Computed values

According to HSE, Ge substituting for Al (12-fold site) in YCoAl5 [P4/mmm] (1 in 20) (remark: doubtful: the k-mesh, or the interpolation on it, may be too coarse) has an electronic DOS in a window of about ±0.4 eV centered on the Fermi energy of 0.257 states/eV per atom.

At the r2SCAN+D3(BJ) level, Cl substituting for Se (site 4 of 4) in HfZr2TaSe8 [C2/m] (1 in 16) shows an energy of substitution of -0.6 eV.

According to r²SCAN, a (110)-oriented Hf4ZrC2N3 surface [No. 107] (4.6 Å film) has an E_surf of 1.8 J/m².

According to GGA-PBEsol, a (100)-oriented CoPtCu surface [No. 107] (4.0 Å film) has a net magnetic moment μ of 0.7 μ_B/atom.

At the r²SCAN level, a (100)-oriented MoRuGe4 surface [No. 11] (6.3 Å film) shows a work function Φ of 4.7 eV.

At the HSE level, zinc-blende InSb [F-43m] shows a computed largest eigenvalue gap in the neighborhood of the Fermi level of 0.465 eV and a computed E_gap (HOMO-LUMO) of 0.465 eV. Experimentally, it has a band gap of 0.17 eV (ZnS type, 298 K).

At the rMS-RPBEl level, VPd9Al2 [No. 123] shows an electronic DOS in a window of about ±0.4 eV centered on the Fermi energy of 0.627 states/eV per atom.

At the GGA-PBEsol level, the (110) surface of Ta4Ru5Zn [P4/mmm] (8.9 Å film) shows an E_surf of 2.3 J/m².

At the r2SCAN+SOC level, a neutral hafnium-on-tantalum antisite defect (HfTa) in HfTaB4 [No. 191] (54-atom cell, from the pure elements) (remark: doubtful: it includes the strain energy of another functional's geometry) shows a defect formation enthalpy ΔH_f of -1.2 eV.

According to N12-SX, a neutral vacant selenium site (VSe) (site 3 of 6) in Rb2ZnP2Se6 [No. 2] (44-atom cell) has a computed largest eigenvalue gap in the neighborhood of the Fermi level of 2.600 eV and a computed E_gap (HOMO-LUMO) of 2.600 eV.

At the HSE level, In substituting for Al in YSc2Al [P4mm] (1 in 8) shows an electronic DOS in a window of about ±0.4 eV centered on the Fermi energy of 0.935 states/eV per atom.

At the GGA-PBEsol level, Be2CuGaSe4 [No. 121] shows a K_0 of 76 GPa.

At the HSE level, a (001) thin film of ZrPdIn2 (about 10 Å thick (on the ordered crystal's own axes)) shows an electronic DOS in a window of about ±0.2 eV centered on the Fermi energy of 0.484 states/eV per atom.

At the v2-sregTM level, a (001) film of Ir2Rh (about 11 Å thick, with Co for the outermost Rh) shows an electronic DOS in a window of about ±0.2 eV centered on the Fermi energy of 1.186 states/eV per atom, a spin polarization near the Fermi level of -1.80 % and a largest atomic spin magnetic moment of 1.630 Bohr magnetons.

According to LDA, a (100)-oriented Ca2ZnO3 surface [No. 36] (11.2 Å film) has a computed band gap E_g of 2.1 eV.

At the GGA-PBEsol level, InAlNSb [No. 156] shows an electronic DOS in a window of about ±0.4 eV centered on the Fermi energy of 0.194 states/eV per atom.

According to GGA-PBEsol, a neutral vacant indium site (VIn) (site 4 of 4) in In4Ga3As6Sb [No. 160] (42-atom cell) has a computed E_gap (HOMO-LUMO) of 0.000 eV.

At the r2SCAN+D3(BJ) level, niobium on the vanadium site (Nb(V)) in SrVO3 [No. 11] (1 in 6) (remark: doubtful: it includes the strain energy of another functional's geometry) shows an energy of substitution of 0.4 eV.

At the MACE-MPA-0 (machine-learned potential) level, Ti3NbCo2 [No. 123] shows a Voigt–Reuss–Hill shear modulus of 27.99 GPa, an isotropic Young's modulus in the Voigt–Reuss–Hill (VRH) scheme of 79.22 GPa, a second-order elastic constant C11 of 186.2 GPa, a second-order elastic constant C12 of 152.0 GPa, a second-order elastic constant C13 of 136.7 GPa and a second-order elastic constant C33 of 181.9 GPa.

At the r²SCAN level, a (110)-oriented MoCu surface [No. 123] (9.1 Å film) shows an average nearest-neighbour interatomic distance of 2.508 Å, a slab thickness between the outermost nuclei of 7.087 Å and a minimum distance between any two atoms of 2.467 Å.

According to GGA-PBEsol, Hf substituting for Ti in TiWAl6 [C2/m] (1 in 6) has an electronic DOS in a window of about ±0.4 eV centered on the Fermi energy of 0.313 states/eV per atom.

At the HSE level, the (010) surface of HfTiNi2 [P21/m] (9.9 Å film) (remark: doubtful: it includes the strain energy of another functional's geometry) shows an E_surf of 2.2 J/m².

According to r2SCAN+D3(BJ), TaSn3S2Se6 [P2/m] has an average volume per atom of 25 A^3/atom.

At the r²SCAN level, a (100)-oriented Rh3Ga surface [No. 59] (8.7 Å film) shows an E_surf of 1.7 J/m².